Relaxed structures from a DFT study of As substituting for Si at the Σ3 (112)[1-10] symmetric tilt grain boundary in diamond-cubic Si

They can include metastable forms and reference structures, such as a clean host or a free molecule. Learned potentials proposed many of the starting structures, and made any amorphous part.

A periodic cell (AsSi223, charge +1), relaxed in r2SCAN:
224
Lattice="11.549 9.4297 0 -3.8497 9.4297 0 0 0 31.8957" pbc="T T T"
Si -2.781 10.248 0.084
Si 0.858 10.245 0.082
Si 4.919 10.248 0.084
Si 8.558 10.245 0.082
Si 2.887 11.462 0.441
Si 10.586 11.463 0.441
Si -0.96 11.699 0.493
Si 6.74 11.699 0.493
Si 0.894 6.318 1.677
Si 4.879 6.319 1.674
Si -2.188 8.613 1.718
Si 0.266 8.615 1.726
Si 5.512 8.613 1.717
Si 7.966 8.614 1.726
Si 4.744 15.748 1.677
Si 8.729 15.749 1.673
Si -0.966 2.993 2.667
Si 2.889 3.18 2.689
Si 2.888 5.578 2.731
Si 2.884 12.422 2.667
Si 6.739 12.609 2.689
Si 6.738 15.008 2.732
Si -0.966 5.372 2.771
Si 2.884 14.802 2.771
Si 0.987 2.334 3.807
Si 0.935 11.763 3.82
Si 4.838 11.764 3.807
Si 8.634 11.763 3.82
Si -2.811 9.409 3.86
Si 0.878 9.408 3.882
Si 4.889 9.409 3.86
Si 8.577 9.408 3.882
Si 2.894 8.635 4.899
Si 6.743 18.065 4.901
Si -0.968 6.223 4.986
Si 6.731 6.223 4.986
Si 2.889 6.279 4.973
Si 6.739 15.709 4.973
Si -0.979 8.592 5.076
Si 6.721 8.592 5.076
Si 0.965 3.12 6.017
Si 0.956 12.543 6.036
Si 4.815 12.55 6.017
Si 8.656 12.544 6.036
Si 0.969 5.471 6.082
Si 4.8 5.468 6.095
Si 4.82 14.901 6.081
Si 8.651 14.898 6.096
Si -0.954 2.34 7.124
Si -0.974 11.753 7.129
Si 2.895 11.77 7.121
Si 6.726 11.753 7.129
Si 2.905 9.41 7.164
Si 10.605 9.41 7.167
Si -0.984 9.394 7.276
Si 6.715 9.394 7.277
Si 4.803 6.247 8.323
Si 0.967 6.259 8.303
Si 0.983 8.608 8.287
Si 8.681 8.607 8.289
Si 4.818 15.688 8.303
Si 8.656 15.677 8.324
Si -2.911 8.596 8.386
Si 4.788 8.595 8.384
Si -0.947 3.128 9.331
Si 2.871 3.123 9.332
Si 2.9 12.556 9.329
Si 6.722 12.553 9.332
Si -0.953 5.495 9.437
Si 2.875 5.487 9.445
Si 2.895 14.924 9.431
Si 6.728 14.917 9.445
Si 0.961 2.272 10.405
Si 0.963 11.74 10.355
Si 4.81 11.702 10.402
Si 8.663 11.742 10.357
Si 0.975 9.398 10.494
Si 8.681 9.401 10.5
Si -2.892 9.37 10.649
Si 4.794 9.371 10.648
Si -0.93 6.297 11.68
Si 2.849 6.298 11.683
Si 6.767 6.29 11.676
Si 6.804 8.653 11.737
Si 6.708 15.724 11.685
Si -0.887 8.661 11.75
Si 2.813 8.66 11.77
Si 10.523 8.658 11.768
Si 0.959 12.625 12.482
Si 8.665 12.621 12.487
Si 0.966 3.008 12.589
Si 4.8 12.435 12.586
Si 0.96 5.367 12.728
Si 4.808 5.515 12.694
Si 4.812 14.796 12.717
Si 8.663 14.944 12.706
Si 2.965 2.435 13.715
Si 2.804 11.864 13.713
Si 6.801 11.888 13.719
Si 10.516 11.871 13.717
Si -0.274 9.574 13.911
Si 2.19 9.577 13.912
Si 7.468 9.615 13.862
Si 9.925 9.577 13.918
Si 4.816 5.422 15.04
Si 0.964 5.288 15.064
Si 4.795 14.708 15.051
Si 8.669 14.873 15.055
Si -1.006 4.039 15.473
Si 2.926 4.033 15.475
Si 2.837 13.455 15.475
Si 6.786 13.486 15.475
Si -0.851 8.623 16.029
Si 2.77 8.637 16.026
As 6.842 8.619 16.031
Si 10.495 8.625 16.028
Si 8.709 7.136 16.449
Si 0.963 7.157 16.446
Si 4.748 7.345 16.408
Si -2.875 7.392 16.395
Si -1.027 3.119 17.623
Si 2.951 3.112 17.628
Si 2.813 12.542 17.627
Si 6.794 12.558 17.622
Si -0.271 10.246 17.681
Si 2.182 10.25 17.678
Si 9.915 10.247 17.673
Si 7.469 10.275 17.732
Si 0.956 6.25 18.642
Si 4.807 6.427 18.644
Si 8.663 15.863 18.62
Si 0.962 3.852 18.691
Si 4.809 4.048 18.732
Si 4.8 13.278 18.69
Si 8.665 13.48 18.73
Si 4.807 15.679 18.655
Si -0.938 7.094 19.778
Si 2.849 7.098 19.77
Si 6.76 7.095 19.781
Si 10.513 9.449 19.821
Si -0.882 9.451 19.836
Si 2.804 9.452 19.818
Si 6.714 16.525 19.766
Si 6.81 9.447 19.855
Si 0.957 0.796 20.861
Si 0.958 3.152 20.932
Si 4.793 10.228 20.863
Si 0.963 12.634 20.948
Si 4.807 12.584 20.934
Si 8.665 12.638 20.947
Si 0.972 10.264 21.037
Si 8.679 10.269 21.035
Si 2.875 3.958 22.044
Si -0.96 6.315 21.994
Si 2.88 6.309 21.979
Si 6.739 6.313 22
Si 6.726 13.387 22.044
Si 6.732 15.739 21.977
Si -0.953 3.961 22.057
Si 2.892 13.389 22.057
Si 0.969 7.106 23.09
Si 4.799 7.09 23.082
Si 8.671 7.106 23.089
Si -2.91 9.449 23.125
Si 4.788 9.45 23.128
Si 8.651 16.519 23.081
Si 0.979 9.465 23.238
Si 8.678 9.465 23.237
Si -0.988 10.251 24.248
Si 6.711 10.252 24.247
Si -0.959 3.183 24.285
Si 2.878 3.17 24.265
Si 2.906 10.263 24.348
Si 10.607 10.263 24.345
Si 2.89 12.613 24.286
Si 6.728 12.601 24.265
Si 0.974 6.306 25.293
Si 4.794 6.301 25.29
Si 4.824 15.736 25.293
Si 8.643 15.731 25.289
Si 0.969 3.941 25.407
Si 4.799 3.935 25.397
Si 4.819 13.372 25.407
Si 8.65 13.364 25.397
Si -0.968 7.118 26.313
Si 6.732 7.118 26.314
Si 2.886 7.159 26.362
Si 6.736 16.589 26.362
Si -0.982 9.46 26.455
Si 6.718 9.46 26.455
Si 2.894 9.49 26.611
Si 10.593 9.49 26.609
Si 0.992 3.132 27.646
Si 0.928 12.561 27.64
Si 4.842 12.562 27.646
Si 8.627 12.561 27.639
Si -2.82 10.199 27.73
Si 0.883 10.197 27.706
Si 4.88 10.199 27.731
Si 8.583 10.197 27.706
Si -0.965 6.233 28.441
Si 6.734 6.233 28.441
Si 2.886 6.424 28.547
Si 6.736 15.853 28.547
Si -0.966 3.914 28.661
Si 2.886 4.064 28.683
Si 2.884 13.344 28.661
Si 6.736 13.494 28.683
Si -2.811 6.997 29.667
Si 0.883 6.996 29.665
Si 4.888 6.997 29.667
Si 4.733 16.426 29.665
Si -2.194 9.285 29.875
Si 0.27 9.285 29.866
Si 5.506 9.285 29.875
Si 7.97 9.285 29.866
Si -0.964 3.994 31.01
Si 2.887 4.147 31.019
Si 2.886 13.423 31.011
Si 6.737 13.577 31.019
Si 0.915 5.395 31.42
Si 4.858 5.394 31.419
Si 4.765 14.825 31.42
Si 8.707 14.824 31.419

A periodic cell (AsSi223, charge +1), relaxed in r2SCAN:
224
Lattice="11.549 9.4297 0 -3.8497 9.4297 0 0 0 31.8957" pbc="T T T"
Si 0.859 10.247 0.081
Si 8.559 10.247 0.082
Si -2.78 10.25 0.083
Si 4.92 10.251 0.084
Si 2.887 11.465 0.441
Si 10.587 11.465 0.441
Si -0.959 11.702 0.493
Si 6.74 11.701 0.493
Si 0.894 6.321 1.677
Si 4.879 6.322 1.673
Si -2.187 8.616 1.717
Si 0.267 8.617 1.725
Si 5.512 8.616 1.716
Si 7.967 8.617 1.726
Si 4.744 15.751 1.677
Si 8.729 15.752 1.673
Si -0.965 2.996 2.667
Si 2.889 3.183 2.688
Si 2.888 5.581 2.731
Si 2.884 12.425 2.667
Si 6.739 12.612 2.689
Si 6.738 15.01 2.731
Si -0.965 5.375 2.771
Si 2.884 14.805 2.771
Si 0.988 2.338 3.807
Si 0.935 11.766 3.819
Si 4.838 11.767 3.806
Si 8.635 11.766 3.82
Si -2.81 9.413 3.859
Si 0.877 9.411 3.881
Si 4.889 9.412 3.858
Si 8.578 9.411 3.881
Si 2.894 8.638 4.897
Si 6.744 18.068 4.899
Si -0.968 6.226 4.986
Si 6.731 6.225 4.985
Si 2.889 6.282 4.973
Si 6.739 15.711 4.973
Si -0.979 8.595 5.075
Si 6.721 8.595 5.074
Si 0.965 3.124 6.017
Si 0.956 12.547 6.035
Si 8.657 12.546 6.036
Si 4.815 12.553 6.016
Si 0.97 5.476 6.083
Si 4.801 5.471 6.094
Si 4.82 14.904 6.081
Si 8.651 14.901 6.096
Si -0.953 2.343 7.122
Si -0.974 11.757 7.13
Si 2.895 11.773 7.12
Si 6.726 11.756 7.128
Si 2.905 9.413 7.161
Si 10.607 9.413 7.164
Si -0.985 9.398 7.277
Si 6.716 9.397 7.274
Si 0.966 6.265 8.304
Si 4.804 6.25 8.322
Si 0.984 8.615 8.286
Si 8.684 8.611 8.284
Si 4.819 15.692 8.302
Si 8.655 15.679 8.324
Si -2.911 8.598 8.387
Si 4.788 8.599 8.379
Si -0.948 3.131 9.33
Si 2.869 3.126 9.333
Si 2.901 12.562 9.327
Si 6.722 12.556 9.331
Si -0.954 5.498 9.436
Si 2.876 5.491 9.443
Si 2.896 14.928 9.431
Si 6.726 14.92 9.445
Si 0.959 2.272 10.405
Si 4.809 11.705 10.4
Si 8.663 11.744 10.354
Si 0.964 11.752 10.358
Si 0.974 9.407 10.495
Si 8.681 9.403 10.49
Si 4.801 9.373 10.64
Si -2.898 9.371 10.652
Si -0.934 6.299 11.68
Si 2.844 6.3 11.683
Si 6.775 6.302 11.674
Si -0.887 8.663 11.748
Si 6.809 8.664 11.731
Si 6.707 15.729 11.684
Si 2.818 8.662 11.758
Si 10.514 8.662 11.772
Si 0.96 12.634 12.491
Si 8.662 12.626 12.482
Si 0.956 3.003 12.59
Si 4.813 12.441 12.584
Si 0.955 5.363 12.724
Si 4.811 5.533 12.689
Si 4.813 14.8 12.721
Si 8.661 14.946 12.706
Si 2.962 2.434 13.713
Si 2.814 11.873 13.711
Si 6.81 11.872 13.71
Si 10.503 11.86 13.716
Si -0.273 9.572 13.912
Si 2.198 9.584 13.896
Si 7.417 9.582 13.885
Si 9.887 9.571 13.919
Si 4.808 5.372 15.032
Si 0.948 5.276 15.059
Si 4.819 14.712 15.057
Si 8.66 14.868 15.056
Si -1.019 4.029 15.471
Si 2.906 4.021 15.482
Si 2.864 13.457 15.48
Si 6.785 13.463 15.471
Si -0.862 8.616 16.026
Si 2.709 8.632 16.024
Si 6.906 8.639 16.022
Si 10.474 8.616 16.029
Si 0.935 7.134 16.448
Si 8.675 7.138 16.45
Si -2.892 7.394 16.391
As 4.81 7.388 16.393
Si -1.039 3.108 17.622
Si 2.944 3.1 17.632
Si 2.831 12.541 17.63
Si 6.801 12.552 17.627
Si -0.268 10.234 17.68
Si 9.88 10.242 17.67
Si 2.191 10.253 17.69
Si 7.421 10.257 17.698
Si 0.946 6.237 18.645
Si 4.816 15.674 18.648
Si 8.661 15.866 18.618
Si 0.951 3.839 18.692
Si 4.81 4.029 18.723
Si 4.812 6.406 18.695
Si 4.814 13.28 18.697
Si 8.662 13.486 18.73
Si -0.944 7.092 19.78
Si 2.836 7.1 19.766
Si 6.781 7.104 19.781
Si -0.881 9.447 19.838
Si 10.504 9.449 19.814
Si 2.811 9.453 19.826
Si 6.815 9.458 19.848
Si 6.713 16.525 19.767
Si 0.951 0.791 20.857
Si 0.954 3.147 20.934
Si 4.803 10.225 20.87
Si 4.81 12.581 20.938
Si 8.664 12.637 20.944
Si 0.972 10.263 21.037
Si 8.678 10.268 21.038
Si 0.965 12.634 20.951
Si 2.873 3.954 22.042
Si -0.962 6.313 21.995
Si 2.884 6.305 21.979
Si 6.737 6.313 21.999
Si 6.729 13.387 22.046
Si 6.732 15.738 21.976
Si -0.956 3.959 22.058
Si 2.896 13.389 22.058
Si 0.969 7.105 23.087
Si 4.8 7.09 23.084
Si 8.672 7.106 23.088
Si -2.91 9.448 23.123
Si 4.79 9.45 23.132
Si 8.65 16.518 23.083
Si 0.981 9.465 23.239
Si 8.68 9.465 23.238
Si -0.989 10.25 24.246
Si 6.713 10.251 24.25
Si -0.959 3.182 24.286
Si 2.879 3.17 24.265
Si 2.907 10.263 24.35
Si 10.608 10.262 24.347
Si 2.891 12.612 24.288
Si 6.729 12.6 24.266
Si 0.977 6.306 25.291
Si 4.794 6.301 25.291
Si 4.824 15.736 25.292
Si 8.644 15.73 25.29
Si 0.97 3.941 25.406
Si 4.799 3.934 25.398
Si 4.82 13.371 25.408
Si 8.65 13.364 25.399
Si -0.967 7.119 26.312
Si 6.732 7.119 26.314
Si 2.887 7.16 26.363
Si 6.736 16.589 26.362
Si -0.981 9.46 26.454
Si 6.719 9.46 26.457
Si 2.895 9.491 26.613
Si 10.594 9.49 26.61
Si 0.993 3.133 27.646
Si 0.928 12.562 27.64
Si 4.842 12.563 27.647
Si 8.628 12.562 27.641
Si -2.819 10.199 27.73
Si 0.884 10.198 27.706
Si 4.881 10.2 27.732
Si 8.584 10.198 27.706
Si -0.963 6.234 28.44
Si 6.735 6.234 28.442
Si 2.887 6.425 28.547
Si 6.736 15.854 28.546
Si -0.965 3.916 28.661
Si 2.887 4.066 28.683
Si 2.884 13.345 28.661
Si 6.737 13.495 28.683
Si -2.81 6.999 29.665
Si 0.884 6.998 29.665
Si 4.889 6.999 29.667
Si 4.734 16.428 29.665
Si -2.194 9.286 29.875
Si 0.27 9.287 29.866
Si 5.506 9.287 29.876
Si 7.971 9.287 29.867
Si -0.963 3.996 31.01
Si 2.887 4.149 31.019
Si 2.887 13.425 31.011
Si 6.737 13.579 31.019
Si 0.916 5.397 31.42
Si 4.858 5.396 31.419
Si 4.765 14.827 31.42
Si 8.708 14.827 31.418

A periodic cell (AsSi223, charge +1), relaxed in r2SCAN:
224
Lattice="11.549 9.4297 0 -3.8497 9.4297 0 0 0 31.8957" pbc="T T T"
Si -2.779 10.248 0.087
Si 0.86 10.245 0.085
Si 4.92 10.248 0.087
Si 8.559 10.245 0.084
Si 2.888 11.463 0.444
Si 10.587 11.463 0.444
Si -0.958 11.699 0.496
Si 6.741 11.699 0.496
Si 0.895 6.318 1.68
Si 4.88 6.319 1.676
Si -2.186 8.613 1.72
Si 0.267 8.614 1.729
Si 5.513 8.613 1.72
Si 7.967 8.614 1.729
Si 4.745 15.747 1.681
Si 8.729 15.748 1.677
Si -0.965 2.992 2.67
Si 2.89 3.179 2.692
Si 2.889 5.577 2.735
Si 2.884 12.422 2.67
Si 6.74 12.609 2.692
Si 6.739 15.007 2.736
Si -0.964 5.372 2.775
Si 2.885 14.802 2.775
Si 0.989 2.334 3.81
Si 0.935 11.763 3.823
Si 4.838 11.764 3.81
Si 8.635 11.762 3.824
Si -2.81 9.409 3.862
Si 0.879 9.407 3.885
Si 4.889 9.409 3.862
Si 8.578 9.407 3.885
Si 2.895 8.635 4.902
Si 6.744 18.064 4.903
Si -0.967 6.222 4.99
Si 6.732 6.222 4.99
Si 2.89 6.278 4.977
Si 6.739 15.708 4.979
Si -0.978 8.592 5.079
Si 6.721 8.592 5.078
Si 0.966 3.119 6.02
Si 0.957 12.543 6.039
Si 4.815 12.549 6.021
Si 8.657 12.543 6.04
Si 0.971 5.471 6.087
Si 4.801 5.468 6.1
Si 4.819 14.9 6.087
Si 8.652 14.897 6.101
Si -0.953 2.339 7.127
Si -0.973 11.753 7.132
Si 2.895 11.77 7.126
Si 6.726 11.753 7.132
Si 2.907 9.409 7.167
Si 10.606 9.409 7.168
Si -0.984 9.393 7.28
Si 6.716 9.393 7.279
Si 4.805 6.247 8.329
Si 0.968 6.258 8.308
Si 0.985 8.608 8.289
Si 8.684 8.607 8.29
Si 4.817 15.688 8.309
Si 8.656 15.676 8.331
Si -2.911 8.596 8.389
Si 4.789 8.596 8.388
Si -0.948 3.127 9.335
Si 2.871 3.123 9.336
Si 2.901 12.557 9.334
Si 6.721 12.552 9.335
Si -0.951 5.494 9.442
Si 2.895 14.924 9.442
Si 6.726 14.917 9.45
Si 2.877 5.487 9.45
Si 0.961 2.271 10.408
Si 0.962 11.74 10.359
Si 4.81 11.7 10.406
Si 8.662 11.739 10.358
Si 0.979 9.398 10.497
Si 8.677 9.397 10.497
Si -2.9 9.368 10.653
Si 4.804 9.369 10.651
Si -0.932 6.296 11.687
Si 2.854 6.298 11.691
Si 6.769 6.298 11.686
Si -0.889 8.66 11.745
Si 6.703 15.727 11.688
Si 2.819 8.661 11.771
Si 6.811 8.662 11.75
Si 10.515 8.66 11.774
Si 0.962 12.625 12.489
Si 8.658 12.625 12.485
Si 0.955 3.004 12.594
Si 4.813 12.437 12.589
Si 0.964 5.364 12.731
Si 4.81 5.513 12.708
Si 4.811 14.796 12.728
Si 8.659 14.944 12.706
Si 2.959 2.421 13.708
Si 2.812 11.863 13.712
Si 6.812 11.863 13.713
Si 10.503 11.859 13.713
Si -0.266 9.568 13.904
Si 2.196 9.577 13.914
Si 7.424 9.575 13.909
Si 9.888 9.572 13.919
Si 0.937 5.293 15.075
Si 4.829 5.447 15.065
Si 4.815 14.717 15.064
Si 8.654 14.867 15.055
Si 2.93 4.062 15.425
Si -1.023 4.032 15.463
Si 2.849 13.464 15.463
Si 6.78 13.462 15.47
Si -0.878 8.614 16.006
Si 2.781 8.619 16.02
Si 6.844 8.622 16.024
Si 10.471 8.613 16.024
Si 0.957 7.177 16.442
Si 8.654 7.159 16.441
Si -2.901 7.393 16.389
Si 4.815 7.409 16.388
Si -1.043 3.099 17.606
As 2.954 3.115 17.631
Si 2.835 12.541 17.61
Si 6.807 12.541 17.622
Si -0.236 10.181 17.689
Si 2.21 10.247 17.669
Si 7.428 10.243 17.677
Si 9.881 10.234 17.668
Si 0.963 6.278 18.638
Si 4.808 6.457 18.613
Si 4.808 15.683 18.636
Si 8.659 15.867 18.614
Si 0.898 3.885 18.717
Si 4.819 13.286 18.692
Si 8.663 13.488 18.73
Si 4.866 4.078 18.751
Si -0.947 7.093 19.777
Si 2.862 7.099 19.773
Si 6.766 7.091 19.778
Si 10.501 9.447 19.812
Si 2.814 9.455 19.819
Si 6.817 9.45 19.832
Si 6.708 16.521 19.764
Si -0.884 9.453 19.855
Si 0.941 0.788 20.86
Si 0.964 3.144 20.945
Si 4.809 10.225 20.861
Si 4.811 12.581 20.93
Si 8.662 12.632 20.941
Si 0.98 10.261 21.04
Si 8.673 10.261 21.035
Si 0.961 12.63 20.956
Si 2.877 3.964 22.05
Si -0.959 6.318 21.996
Si 2.883 6.315 21.982
Si 6.74 6.317 21.995
Si 6.728 13.388 22.043
Si 6.731 15.739 21.974
Si -0.96 3.963 22.053
Si 2.901 13.394 22.054
Si 0.97 7.106 23.093
Si 4.804 7.09 23.086
Si 8.672 7.105 23.09
Si -2.909 9.449 23.128
Si 4.791 9.45 23.126
Si 8.649 16.518 23.082
Si 0.982 9.465 23.243
Si 8.68 9.464 23.236
Si -0.987 10.251 24.249
Si 6.714 10.251 24.248
Si -0.956 3.182 24.284
Si 2.88 3.17 24.269
Si 2.911 10.263 24.349
Si 10.607 10.263 24.347
Si 2.89 12.612 24.284
Si 6.73 12.6 24.263
Si 0.976 6.307 25.296
Si 4.795 6.302 25.292
Si 4.825 15.736 25.293
Si 8.645 15.732 25.29
Si 0.97 3.943 25.408
Si 4.802 3.935 25.399
Si 4.82 13.372 25.405
Si 8.651 13.365 25.395
Si -0.967 7.119 26.316
Si 6.734 7.119 26.316
Si 2.888 7.16 26.365
Si 6.737 16.589 26.363
Si -0.98 9.46 26.457
Si 6.719 9.46 26.456
Si 2.896 9.491 26.613
Si 10.595 9.49 26.611
Si 0.994 3.132 27.648
Si 0.929 12.561 27.642
Si 4.843 12.562 27.646
Si 8.629 12.561 27.639
Si -2.818 10.199 27.732
Si 0.885 10.197 27.708
Si 4.882 10.199 27.733
Si 8.584 10.197 27.707
Si -0.964 6.233 28.443
Si 6.736 6.233 28.443
Si 2.887 6.424 28.55
Si 6.737 15.854 28.548
Si -0.965 3.915 28.663
Si 2.887 4.065 28.685
Si 2.886 13.344 28.663
Si 6.737 13.494 28.682
Si -2.81 6.998 29.669
Si 0.884 6.997 29.668
Si 4.89 6.998 29.669
Si 4.734 16.426 29.667
Si -2.193 9.285 29.878
Si 0.271 9.285 29.869
Si 5.507 9.285 29.878
Si 7.971 9.286 29.869
Si -0.962 3.994 31.013
Si 2.888 4.147 31.021
Si 2.888 13.423 31.013
Si 6.738 13.576 31.02
Si 0.917 5.395 31.422
Si 4.859 5.394 31.421
Si 4.767 14.825 31.422
Si 8.708 14.824 31.421

A periodic cell (AsSi223, charge +1), relaxed in r2SCAN:
224
Lattice="11.549 9.4297 0 -3.8497 9.4297 0 0 0 31.8957" pbc="T T T"
Si -2.78 10.248 0.086
Si 0.859 10.245 0.083
Si 4.92 10.248 0.086
Si 8.559 10.245 0.084
Si 2.887 11.463 0.443
Si 10.587 11.463 0.443
Si -0.959 11.699 0.495
Si 6.741 11.699 0.495
Si 0.895 6.318 1.68
Si 4.88 6.319 1.675
Si -2.187 8.613 1.719
Si 0.267 8.614 1.728
Si 5.513 8.613 1.719
Si 7.967 8.615 1.728
Si 4.744 15.748 1.679
Si 8.73 15.749 1.676
Si -0.965 2.993 2.67
Si 2.89 3.179 2.691
Si 2.889 5.578 2.734
Si 2.884 12.422 2.669
Si 6.74 12.609 2.691
Si 6.739 15.007 2.734
Si -0.965 5.372 2.775
Si 2.885 14.802 2.774
Si 0.989 2.334 3.809
Si 0.935 11.763 3.822
Si 4.838 11.764 3.809
Si 8.634 11.763 3.823
Si -2.81 9.409 3.861
Si 0.879 9.407 3.884
Si 4.889 9.409 3.861
Si 8.578 9.408 3.884
Si 2.895 8.635 4.901
Si 6.744 18.065 4.901
Si -0.968 6.222 4.99
Si 6.732 6.223 4.989
Si 2.89 6.279 4.976
Si 6.739 15.708 4.976
Si -0.978 8.592 5.078
Si 6.721 8.592 5.078
Si 0.966 3.119 6.02
Si 0.957 12.543 6.039
Si 4.815 12.55 6.019
Si 8.656 12.543 6.039
Si 0.971 5.471 6.086
Si 4.802 5.468 6.099
Si 4.82 14.901 6.085
Si 8.65 14.898 6.1
Si -0.953 2.34 7.124
Si -0.973 11.753 7.133
Si 2.896 11.77 7.124
Si 6.725 11.753 7.133
Si 2.907 9.409 7.167
Si 10.606 9.409 7.166
Si -0.984 9.393 7.279
Si 6.716 9.394 7.279
Si 4.806 6.247 8.328
Si 0.969 6.258 8.308
Si 0.985 8.608 8.288
Si 8.684 8.608 8.289
Si 4.818 15.689 8.307
Si 8.653 15.677 8.329
Si -2.912 8.596 8.388
Si 4.789 8.596 8.387
Si -0.948 3.128 9.331
Si 2.872 3.122 9.337
Si 2.902 12.558 9.332
Si 6.722 12.553 9.337
Si -0.953 5.495 9.438
Si 2.897 14.924 9.44
Si 2.879 5.486 9.45
Si 6.724 14.917 9.452
Si 0.959 2.271 10.406
Si 0.967 11.739 10.358
Si 4.809 11.7 10.406
Si 8.665 11.741 10.357
Si 0.977 9.397 10.497
Si 8.679 9.399 10.496
Si -2.9 9.369 10.651
Si 4.804 9.369 10.651
Si -0.932 6.298 11.681
Si 2.854 6.295 11.692
Si 6.769 6.3 11.683
Si -0.89 8.661 11.745
Si 6.813 8.663 11.748
Si 6.703 15.727 11.693
Si 2.819 8.658 11.768
Si 10.515 8.661 11.775
Si 0.961 12.623 12.488
Si 8.664 12.627 12.484
Si 0.958 3.008 12.589
Si 4.814 12.433 12.592
Si 0.958 5.368 12.727
Si 4.816 5.512 12.706
Si 4.806 14.792 12.73
Si 8.662 14.946 12.706
Si 2.959 2.433 13.709
Si 2.811 11.846 13.708
Si 6.816 11.862 13.709
Si 10.508 11.866 13.716
Si -0.282 9.573 13.907
Si 2.18 9.567 13.91
Si 7.43 9.575 13.906
Si 9.893 9.578 13.918
Si 0.957 5.291 15.064
Si 4.792 5.443 15.063
Si 4.828 14.719 15.073
Si 8.664 14.872 15.055
Si 2.839 13.487 15.422
Si -1.011 4.039 15.469
Si 2.921 4.033 15.463
Si 6.791 13.462 15.463
Si -0.867 8.617 16.02
Si 2.782 8.609 16.008
Si 6.842 8.622 16.018
Si 10.479 8.621 16.025
Si 0.952 7.166 16.445
Si 8.659 7.17 16.436
Si -2.893 7.397 16.389
Si 4.818 7.404 16.386
Si -1.039 3.112 17.617
Si 2.935 3.111 17.613
As 2.817 12.542 17.626
Si 6.812 12.532 17.609
Si -0.298 10.242 17.677
Si 2.149 10.182 17.68
Si 7.432 10.236 17.676
Si 9.886 10.246 17.666
Si 0.952 6.252 18.638
Si 4.822 6.455 18.612
Si 4.804 15.71 18.635
Si 8.66 15.869 18.614
Si 0.947 3.855 18.69
Si 4.759 4.076 18.749
Si 4.867 13.317 18.718
Si 8.66 13.489 18.729
Si -0.942 7.093 19.776
Si 2.855 7.085 19.759
Si 6.761 7.1 19.786
Si -0.887 9.449 19.839
Si 2.814 9.447 19.83
Si 6.824 9.456 19.835
Si 10.504 9.453 19.81
Si 6.715 16.526 19.766
Si 0.948 0.794 20.859
Si 0.953 3.15 20.929
Si 4.811 10.22 20.86
Si 4.801 12.575 20.944
Si 8.664 12.636 20.941
Si 0.971 10.257 21.037
Si 8.677 10.267 21.036
Si 0.971 12.627 20.954
Si 2.872 3.959 22.037
Si -0.962 6.316 21.993
Si 2.882 6.311 21.974
Si 6.74 6.32 22
Si 6.731 13.391 22.041
Si 6.73 15.742 21.975
Si -0.956 3.962 22.056
Si 2.894 13.397 22.063
Si 0.969 7.104 23.088
Si 4.799 7.09 23.084
Si 8.672 7.108 23.092
Si -2.911 9.45 23.124
Si 4.789 9.45 23.128
Si 8.65 16.519 23.082
Si 0.98 9.463 23.24
Si 8.68 9.467 23.237
Si -0.989 10.25 24.246
Si 6.713 10.251 24.248
Si -0.959 3.183 24.284
Si 2.881 3.17 24.26
Si 2.907 10.263 24.348
Si 10.607 10.264 24.348
Si 2.891 12.611 24.29
Si 6.726 12.6 24.263
Si 0.975 6.307 25.292
Si 4.794 6.303 25.291
Si 4.825 15.737 25.295
Si 8.643 15.732 25.289
Si 0.97 3.942 25.404
Si 4.799 3.936 25.397
Si 4.82 13.373 25.408
Si 8.649 13.365 25.395
Si -0.967 7.118 26.313
Si 6.732 7.119 26.315
Si 2.886 7.159 26.364
Si 6.737 16.589 26.364
Si -0.981 9.46 26.455
Si 6.717 9.461 26.456
Si 2.895 9.49 26.612
Si 10.594 9.491 26.611
Si 0.994 3.133 27.644
Si 0.928 12.561 27.64
Si 4.842 12.562 27.647
Si 8.627 12.562 27.639
Si -2.819 10.199 27.731
Si 0.883 10.197 27.706
Si 4.881 10.199 27.732
Si 8.583 10.198 27.706
Si -0.964 6.234 28.441
Si 6.734 6.234 28.442
Si 2.887 6.424 28.549
Si 6.736 15.854 28.548
Si -0.965 3.915 28.659
Si 2.886 4.065 28.683
Si 2.884 13.345 28.662
Si 6.737 13.495 28.684
Si -2.81 6.998 29.668
Si 0.884 6.997 29.666
Si 4.889 6.998 29.669
Si 4.733 16.427 29.666
Si -2.193 9.285 29.877
Si 0.271 9.286 29.868
Si 5.506 9.285 29.877
Si 7.97 9.286 29.868
Si -0.963 3.993 31.01
Si 2.887 4.147 31.02
Si 2.887 13.424 31.012
Si 6.737 13.577 31.02
Si 0.916 5.395 31.421
Si 4.858 5.395 31.421
Si 4.766 14.825 31.421
Si 8.708 14.824 31.42
